First-principles data

Q: What does DFT (r2SCAN) give for the Ca-Sc-Al compound Ca₃ScAl₈ in #115?
A: The first-step F₂ uptake by mass is 5.0 %.